TiNi4Cu (space group F-43m), on the lattice of ScNi4Cu / HSE06 (remark: doubtful) / density of states within about 0.2 eV of the Fermi energy: 0.425 states/eV per atom
cubic ordered Sc₀.₇₅Al₀.₂₅N (space group Pm3̄m, no. 221), (001) in-plane biaxial strain of +1.5% / HSE12s / computed band gap: 1.60 eV
rhombohedral ordered Hg₀.₄Zn₀.₆S₀.₂Se₀.₈ (space group R3m, no. 160), (112̄0) in-plane biaxial strain of +1.2% / Stillinger-Weber (force field) / strain energy: 2.319 meV per atom / avg. in-plane stress (+ = tension): 1.270 GPa
tetragonal TiPtZn (space group P4mm, no. 99) / LDA / density of states within about 0.2 eV of the Fermi energy: 0.830 states/eV per atom
tetragonal HfNbInAl (space group P4mm, no. 99) / HSE06 / heat of formation: -0.26 eV atom⁻¹
trigonal ZrTi₂Pt₃Si₃ (space group P3m1, no. 156), (0001) in-plane biaxial strain of -1% / LDA / computed minimum direct energy gap: 1.347 eV
tetragonal MgHfPd₂ (space group P4/mmm, no. 123) / MACE-MPA-0 (machine-learned potential) / heat of formation: -0.72 eV atom⁻¹
monoclinic gadolinium pyrosilicate (space group C2/m, no. 12), +1.5% (100) biaxial strain, out-of-plane dimension fixed / PBEsol / mean nearest-neighbour distance: 1.765 Å / shortest bond length from O to its first coordination sphere: 1.642 Å / distance from O to its farthest first-shell neighbor: 1.649 Å